Within DFT-HSE06, a neutral silver vacancy defect (site 1 of 2) in trigonal AgBa2 (P31m, No. 157) (27-atom supercell, Ba-rich conditions) (remark: doubtful: it includes the strain energy of another functional's geometry) is found to have a formation energy of 0.54 eV.
A neutral native aluminum interstitial in orthorhombic Al4NPAs2 (Pmm2, No. 25) (32-atom simulation cell, with respect to the elemental phases) was studied in DFT (LDA) (remark: doubtful: it includes the strain energy of another functional's geometry), where its formation energy equals 1.35 eV.
Within DFT-HSE06, a neutral P vacancy (site 3 of 5) in Ga6NP5 (P3m1) (48-atom cell, from the pure elements) (remark: doubtful: it includes the strain energy of another functional's geometry) is found to have a formation energy of 3.27 eV.
A neutral tin vacancy defect (site 2 of 2) in trigonal Sn2TiZrSe8 (P3m1, No. 156) (48-atom simulation cell, with respect to the elemental phases) was studied in rVV10 (remark: doubtful), where its formation energy equals 3.76 eV.
A neutral cobalt vacancy defect in monoclinic Co2Sc2Si (C2/m, No. 12) (35-atom simulation cell, with respect to the elemental phases) was studied in DFT-HSE06 (remark: doubtful: it includes the strain energy of another functional's geometry), where its formation energy equals 0.78 eV.
Within r²SCAN+SOC, a neutral zinc vacancy defect in tetragonal InZnAg5 (P4/mmm, No. 123) (28-atom simulation cell, with respect to the elemental phases) (remark: doubtful: it includes the strain energy of another functional's geometry) is found to have a formation energy of 0.64 eV.
Within DFT-PBEsol, neutral hydrogen in an interstitial position in tetragonal Bi3Ca4Ba2F2 (I4/mmm, No. 139) (33-atom simulation cell, with respect to the elemental phases) is found to have a formation energy of -0.96 eV.
Within DFT-HSE06, a neutral Te vacancy (site 3 of 3) in Pb5CdSe3Te3 (Pmm2) (24-atom cell, from the pure elements) (remark: doubtful: it includes the strain energy of another functional's geometry) is found to have a formation energy of 2.37 eV.
Within r²SCAN+SOC, a neutral tantalum vacancy defect (6-fold site) in trigonal Ta3Ti3C4Si2 (P-3m1, No. 164) (48-atom simulation cell, with respect to the elemental phases) (remark: doubtful: it includes the strain energy of another functional's geometry) is found to have a formation energy of 5.72 eV.
Within DFT-PBEsol, a neutral native oxygen interstitial in trigonal CuSrO6I (P312, No. 149) (27-atom simulation cell, with respect to the elemental phases) (remark: doubtful: two programs disagree under PBEsol) is found to have a formation energy of 1.24 eV.
Within AM05, a neutral vanadium vacancy defect in tetragonal Al2VNb (P4/mmm, No. 123) (32-atom simulation cell, with respect to the elemental phases) (remark: doubtful: it includes the strain energy of another functional's geometry) is found to have a formation energy of 1.40 eV.
Within DFT (LDA), a neutral Mg vacancy (next to 3 In, 7 Mg and 3 Zn) in Mg3ZnIn (C2/m) (30-atom cell, from the pure elements) (remark: doubtful: it includes the strain energy of another functional's geometry) is found to have a formation energy of 1.01 eV.
A neutral hafnium vacancy defect (site 1 of 3) in tetragonal Pd4Hf3Mg (P4/mmm, No. 123) (32-atom simulation cell, with respect to the elemental phases) was studied in DFT-r2SCAN, where its formation energy equals 1.38 eV.
A neutral tantalum vacancy defect in tetragonal BiPd6Ta (P4/mmm, No. 123) (32-atom simulation cell, with respect to the elemental phases) was studied in PET-MAD-S 1.6 (machine-learned potential), where its formation energy equals 1.79 eV.
Within optB88-vdW, neutral boron in an interstitial position in monoclinic Mo2TiHfN2 (Pm, No. 6) (24-atom simulation cell, with respect to the elemental phases) (remark: doubtful: it includes the strain energy of another functional's geometry) is found to have a formation energy of 0.64 eV.
Within SG4, a neutral tin vacancy defect (site 1 of 3) in tetragonal Sn4Ir3RhCa2 (P-4m2, No. 115) (30-atom simulation cell, with respect to the elemental phases) (remark: doubtful: it includes the strain energy of another functional's geometry) is found to have a formation energy of 3.04 eV.